1. BaAu$_2$ intermetallic (space group P6/mmm): r2SCAN G-modulus 18.2 GPa, E-modulus 48.9 GPa, Poisson's ratio ν 0.34, ρ 10.4 g/cm3, bulk modulus B 46.6 GPa, A^U 0.55
2. C$_6$H$_{10}$CdN$_4$O$_8$S$_2$ (space group P2$_1$/c): r2SCAN+rVV10 ΔE$_f$ -0.60 eV/atom
3. strontium zinc gallium germanide (SrZnGa$_2$Ge) (space group Imm2): r2SCAN mean atomic volume 20.7 Å^3/atom
4. KCmCl$_4$ (space group P-1): r2SCAN+rVV10 effective mass of holes at an angle of 18° to [1−10] 4.0 m_e, effective mass of holes at an angle of 21° to [110] 8.7 m_e, hole effective mass along the c axis 22 m_e
5. barium yttrium fluoride (BaYF$_5$) (space group P4/mmm): r2SCAN shifted to the HSE06 gap static refractive index n(0) 1.57, optical dielectric constant 2.47, 589 nm refractive index 1.58, birefringence in the long-wavelength limit 0.019, optical birefringence at 589 nm 0.019, Abbe number (ν$_d$) 96
6. Sc2CrAl3 (space group P63/mmc): r2SCAN spectral reflectance R(λ) at 450 nm 52 %, spectral reflectance R(λ) at 550 nm 54 %, spectral reflectance R(λ) at 633 nm 56 %, spectral reflectance R(λ) at 650 nm 57 %
7. silver iridium oxide (Ag$_2$IrO$_4$) (space group C2/m): r2SCAN mean Bader atomic volume of silver 16.5 Å^3, mean Bader atomic volume of iridium 11.4 Å^3, mean Bader atomic volume of oxygen 11.2 Å^3
8. Mg$_2$InSn$_2$ intermetallic (space group P4/mbm): r2SCAN In 5s electron count per atom (filled states) 1.5, normalized first moment of the occupied In 5s projected density of states about E$_F$ -4.67 eV, In 5p electron count per atom (filled states) 1.9, normalized first moment of the occupied In 5p projected density of states about E$_F$ -3.24 eV, Sn 5s electron count per atom (filled states) 1.6, normalized first moment of the occupied Sn 5s projected density of states about E$_F$ -7.31 eV